{"compound": "NbRhPtCu", "space_group": "I-4m2", "system": "Fe substituting for Rh, 1 in 8", "method": "PBEsol", "substitution energy [eV]": 1.14}
{"compound": "MoSiTa", "space_group": "P-62m", "system": "As on the Si site (As_Si) (6-fold site), 1 in 9", "method": "optB88-vdW", "remark": "doubtful: it includes the strain energy of another functional's geometry", "substitution energy [eV]": 0.83}
{"compound": "tetragonal zircon BVO", "system": "Ag on the vanadium site (Ag_V), 1 in 6", "method": "r2SCAN", "remark": "doubtful: it includes the strain energy of another functional's geometry", "substitution energy [eV]": 12.50}
{"compound": "Al5Mo", "space_group": "P6_322", "system": "W on the Mo site (W_Mo), 1 in 6", "method": "MACE-MPA-0 (machine-learned potential)", "substitution energy [eV]": 0.53}
{"compound": "GeHfS", "space_group": "P4/nmm", "system": "Ga on the Ge site (Ga_Ge), 1 in 8", "method": "r2SCAN+SOC", "substitution energy [eV]": -0.30}
{"compound": "Mg5O6Zn", "space_group": "R32", "system": "Cd on the Zn site (Cd_Zn), 1 in 4", "method": "r2SCAN+SOC", "substitution energy [eV]": 1.30}
{"compound": "GeS2", "space_group": "I-42d", "system": "Cd substituting for Ge, 1 in 10", "method": "N12", "remark": "doubtful: it includes the strain energy of another functional's geometry", "substitution energy [eV]": 2.79}
{"compound": "Ca4SnZn3", "space_group": "R-3m", "system": "Au on the Zn site (Au_Zn) (8-fold site), 1 in 12", "method": "r2SCAN", "substitution energy [eV]": -1.17}
{"compound": "Ti2Nb4CN5", "space_group": "P1", "system": "O substituting for N (site 1 of 5), 1 in 15", "method": "SevenNet-l3i5 (machine-learned potential)", "substitution energy [eV]": -1.35}
{"compound": "15R-silicon carbide", "system": "Li on the Si site (Li_Si) (site 3 of 5), 1 in 35", "method": "PBEsol", "substitution energy [eV]": 5.79}
{"compound": "MgAg2InF7", "space_group": "Imma", "system": "Cd substituting for In, 1 in 4", "method": "HSE06", "remark": "doubtful: it includes the strain energy of another functional's geometry", "substitution energy [eV]": 3.27}
{"compound": "C6Cr23", "space_group": "Fm-3m", "system": "Pb on the Cr site (Pb_Cr) (4-fold site), 1 in 23", "method": "optB86b-vdW", "remark": "doubtful: it includes the strain energy of another functional's geometry", "substitution energy [eV]": 2.25}